Computed values

- Sr₃Bi₂ (tristrontium dibismuthide) [R3̄c]: r²SCAN electron effective mass m* 0.15 m0
- C₆Cl₂N₂S₄ [P2₁/c]: HSE06+D3(BJ) computed bandgap 1.3 eV
- L12 TiRh₃, +3.6% (110) biaxial strain: HSE06 average Fermi velocity 5.782 10⁵ m/s
- BaVS3 [Pm-3m]: GGA-PBEsol E_form -1.4 eV per atom
- Ba₂LaTaO₆ [C2/m]: GGA-PBEsol E_form -3.2 eV per atom
- CuMoO₄ (copper molybdate) [Cmcm], +1.6% [100] uniaxial strain: r²SCAN total magnetic moment per atom 0.2 μB per atom
- TaMo₂B₂ [P4/mbm], +2.4% (001) biaxial strain: PET-OMat-S (machine-learned potential) V/N 12 Å^3/atom
- KHgCl₃ [Pm3̄m]: r²SCAN density of electronic states g(E) within roughly 0.2 eV on either side of the Fermi level 0.066 states/eV per atom, shear modulus (VRH average) 10.79 GPa, Hill Young's modulus EH 29.27 GPa, C11 56.30 GPa, C12 23.01 GPa, C44 8.01 GPa
- Hf3Pd2In3 [P-62m]: PET-MAD-S 1.6 (machine-learned potential) E_form -0.5 eV per atom
- SrCuMnGe₂ [I4̄m2]: HSE06 C13 38.83 GPa, C33 123.8 GPa, C44 55.27 GPa, maximum atom-resolved spin moment 4.250 μ_B, isotropic Poisson ratio (VRH) 0.201, longitudinal wave speed cL in a polycrystal 4.747 km/s
- IrRhGe4 [P4/mmm]: SCAN computed bandgap 0.0 eV
- Ni₆CuGe [P6̄m2], +3% [11̄00] uniaxial strain: GGA-PBEsol V/N 11 Å^3/atom
- ScAg₂O₄ [I4₁/a], +2% (001) biaxial strain: GGA-PBEsol (remark: doubtful: the average over energy may be far from the value at the Fermi level itself, and can even change the other way) density of electronic states g(E) within roughly 0.4 eV on either side of the Fermi level 0.507 states/eV per atom
- Ti₂PSb [P6₃/mmc]: r²SCAN a 3.642 Å, lattice constant c 12.56 Å, ρ_calc 5.720 g/cm3, mean nearest-neighbour distance 2.545 Å, shortest Sb–neighbor distance in the first coordination shell 2.817 Å, first-shell Sb bond distance (max.) 2.817 Å
- C6H18Cr2N12 [R-3]: rVV10 (remark: doubtful) electron effective mass m* 5.02 m0
- TiTa₂S₂Se₄ [P3m1]: vdW-DF3-opt1 density of electronic states g(E) within roughly 0.2 eV on either side of the Fermi level 0.757 states/eV per atom